We ran one-shot HSE06 on r2SCAN+rVV10 orbitals and geometries on a freestanding Hf0.5Zr0.5O2 membrane with (-111) faces and 5 cation layers, derived from the monoclinic P21/c polymorph (Hf and Zr ordered on alternating planes, unpassivated) (remark: not checked against measurements) and found that its E_surf (mean of both faces) is 1.1 J m-2 and its ΔE_tot w.r.t. the bulk P21/c phase is 297.0 meV per cation. We ran LDA on r2SCAN+rVV10 geometries on an unsupported 3-cation-layer (111) slab cleaved from ferroelectric o-ZrO2 (Pca21) (polarized along c, with OH⁻ and H⁺ bound to the positive and negative surfaces respectively, each at a coverage of 1 per 46 Å²) (remark: not checked against measurements) and found that its E_surf (mean of both faces, relative to the crystal and free H2O at 0 K) is 1.1 J m-2, its E − E_ref (ref.: bulk monoclinic P21/c with isolated H2O at 0 K) is 564.5 meV per cation, its energy of the uncleaved crystal above the bulk monoclinic phase (space group P21/c) is 40.1 meV per cation and its H2O adsorption energy per pair of charges placed on the faces, relative to the clean slab (negative if exothermic) is -2.053 eV. We ran r2SCAN+rVV10 on a nonpolar o-phase (Pbcn) HfO2 (100) film with 6 layers of metal ions and vacuum on both sides (1 O replaced with 1 NH per face per 30 Å² surface unit cell, indices based on a 4.9 × 5.7 × 5.2 Å unit cell) (remark: not checked against measurements) and found that its E_surf (mean of both faces, relative to the crystal and free NH3 and H2O at 0 K) is 3.1 J m-2, its E_rel w.r.t. bulk monoclinic P21/c, NH3(g) and H2O(g) at 0 K is 1064.3 meV per cation, its energy of the uncleaved crystal above the bulk monoclinic phase (space group P21/c) is 120.4 meV per cation and its energy of reaction of the bare film with NH3 to release H2O, per O replaced by NH (exothermic if negative) is 1.312 eV.